DFT results

| Crystal | Symmetry | Case | Theory | Remark | Result |
|---|---|---|---|---|---|
| NiCo3Fe4B4 | Amm2 | neutral vacancy on the Fe sublattice (V_Fe) (site 2 of 3), 36-site supercell | r2SCAN+rVV10 | - | DOS near EF (about ±0.4 eV) 0.552 states/eV per atom; spin polarisation in the vicinity of the Fermi level -52.11 %; net spin magnetic moment per cell 39.06 μ_B; maximum atom-resolved spin moment 2.747 μ_B |
| Sn2Cu3Pd4 | C2/m | neutral vacancy on the Pd sublattice (V_Pd) (next to 4 Cu, 4 Pd and 4 Sn), 36-site supercell | DFT-PBEsol | - | DOS near EF (about ±0.4 eV) 0.350 states/eV per atom |
| Ti3Sc5N8 | R-3m | neutral vacancy on the N sublattice (V_N) (next to 4 Sc and 2 Ti), 32-site supercell | DFT-HSE06 | - | DOS near EF (about ±0.4 eV) 0.226 states/eV per atom |
| Y2CoNi3As4 | C222 | Cu substituting for Ni (5-fold site), 1 in 9 | DFT-r2SCAN | - | DOS near EF (about ±0.4 eV) 0.330 states/eV per atom; spin polarisation in the vicinity of the Fermi level 4.09 %; net spin magnetic moment per cell 4.91 μ_B; maximum atom-resolved spin moment 1.420 μ_B |
| ordered MoSe1.5Te0.5 | Pm | - | optB86b-vdW | - | DOS near EF (about ±0.4 eV) 0.315 states/eV per atom |
| FeLaCN | P4/nmm | Mn substituting for Fe (Mn_Fe), on 1 of 8 sublattice sites | DFT-HSE06 | - | DOS near EF (about ±0.4 eV) 0.262 states/eV per atom; spin polarisation in the vicinity of the Fermi level 25.21 %; net spin magnetic moment per cell 17.82 μ_B; maximum atom-resolved spin moment 3.411 μ_B |
| Mn3FeCo2Ni10 | Fmmm | V substituting for Mn (site 1 of 2), 1 in 6 | DFT-r2SCAN | doubtful | DOS near EF (about ±0.4 eV) 0.599 states/eV per atom; spin polarisation in the vicinity of the Fermi level -29.61 %; net spin magnetic moment per cell 40.58 μ_B; maximum atom-resolved spin moment 3.600 μ_B |
| HfSc3Mg2 | P4/mmm | - | HISS | - | DOS near EF (about ±0.4 eV) 0.636 states/eV per atom |
| Ga2Ag2Mg2Ba | R-3m | Zn substituting for Ga (Zn_Ga), on 1 of 8 sublattice sites | r2SCAN+D3(BJ) | - | DOS near EF (about ±0.4 eV) 0.494 states/eV per atom |
| Ga4Au3Ba2Ge | C222 | - | DFT-HSE06 | - | DOS near EF (about ±0.4 eV) 0.426 states/eV per atom |
| VTa3NbC5 | R3m | Mo substituting for Ta (site 3 of 3), 16.7% Mo | r2SCAN-L | - | DOS near EF (about ±0.4 eV) 0.423 states/eV per atom |
| InZn4Ag3La2 | P-4m2 | neutral In antisite on the Ag site (In_Ag) (5-fold site), 30-site supercell | DFT-HSE06 | - | DOS near EF (about ±0.4 eV) 0.553 states/eV per atom |
| 2H-niobium(IV) telluride | - | neutral Te interstitial (Te_i), 24-site supercell | vdW-DF-cx | - | DOS near EF (about ±0.4 eV) 0.477 states/eV per atom |
| Sn2Si4C3Ge3 | Pm | neutral vacancy on the Ge sublattice (V_Ge) (site 2 of 3), 24-site supercell | AM05 | - | DOS near EF (about ±0.4 eV) 0.213 states/eV per atom |
| NiRhScSi3 | C2/m | Ga substituting for Si (Ga_Si) (3-fold site), on 1 of 24 sublattice sites | HSE12s | - | DOS near EF (about ±0.4 eV) 0.283 states/eV per atom |
| Ga3AuSc4 | Pmm2 | neutral Sc interstitial (Sc_i), 32-site supercell | r2SCAN+SOC | - | DOS near EF (about ±0.4 eV) 0.714 states/eV per atom |